Calculated properties

Within DFT-r2SCAN, the (100) face of monoclinic Mg₅CdO₆ (C2/m) (4.6 Å film) is found to have a conduction band minimum below the vacuum level of 3.47 eV.
The (001) surface of B20 MnSi (P213) (8.9 Å film) was studied in DFT-PBEsol, where its magnetic moment equals 0.76 μ_B/atom.
trigonal TaCrAlC (P-3m1) was studied in PET-OMat-S (machine-learned potential), where its bulk modulus B equals 171 GPa.
Within DFT-PBEsol, rhombohedral Au₆CdZrSe₆ (R3) is found to have a cell length a of 7.711 Å, a c of 19.75 Å, a volumetric mass density of 9.107 g cm⁻³, an average distance from each atom to its closest neighbor of 2.516 Å and a Se–neighbour distance averaged over the 3 closest atoms of 2.563 Å.
tetragonal LaSbTe (P4/nmm) was studied in DFT-r2SCAN (remark: doubtful), where its DOS near E_F (about ±0.2 eV) equals 0.125 states/eV per atom.
Within DFT-r2SCAN, the (100) face of monoclinic Rh₃Co₂Al₅ (C2/m) (6.0 Å film) (remark: doubtful: it includes the strain energy of another functional's geometry) is found to have a surface energy per unit area of 2.47 J/m2.
The (11-20) face of trigonal ZrWC (P3m1) (7.9 Å film) was studied in DFT-PBE, where its calculated band-gap energy equals 0.00 eV.
Within MACE-MPA-0 (machine-learned potential), the (001) surface of TiO2-II (Pbcn) (4.9 Å film) is found to have a surface energy per unit area of 0.66 J/m2. Measurements on TiO2 (rutile, P42/mnm) find a mean surface energy of 2.2 J/m² (surface enthalpy).
Within DFT-PBEsol, the (100) face of vanadium dioxide(R) (6.8 Å film) is found to have a DOS near E_F (about ±0.2 eV) of 0.422 states/eV per atom, a spin polarisation near the Fermi level of 81.22 % and a max. atomic spin moment m_s of 1.418 μB.
A neutral vacancy on the O sublattice (next to 1 Ge and 2 Si) in monoclinic GeSiO₄ (P2₁/c) (36-atom cell, from the pure elements) was studied in SCAN (remark: doubtful: it includes the strain energy of another functional's geometry), where its E_form equals 5.63 eV.
A freestanding sheet of trigonal Ga₂TeSe (P-3m1) (2 layers) was studied in PBE+D3(BJ), where its IP equals 5.35 eV.
Within optB86b-vdW, a neutral vacancy on the As sublattice (site 3 of 3) in monoclinic Al₂PAs (Cm) (48-atom cell) (remark: doubtful: the moment doesn't fit the electron count, so bands are partly filled on this k-mesh) is found to have a total magnetic moment per cell of 0.874 μB and a max. atomic spin moment m_s of 0.039 μB.
Hg replacing Li in rhombohedral lithium gallium telluride (R3m) (14.3% Hg) was studied in r2SCAN+rVV10, where its calculated energy gap between occupied and unoccupied states equals 0.000 eV.
Within DFT-r2SCAN, Ga replacing Sn in monoclinic Pb₂SnSe₂Te (C2/m) (1 in 5) is found to have a substitution energy E_sub of 0.23 eV.
Within DFT (LDA), Li replacing Au in A15 Nb₃Au (1 in 8) (remark: doubtful: it includes the strain energy of another functional's geometry) is found to have a substitution energy E_sub of 1.74 eV.
Within DFT-PBE, tetragonal SrAl₃Ga (I-4m2) is found to have an average volume per atom of 22.5 Å³ per atom.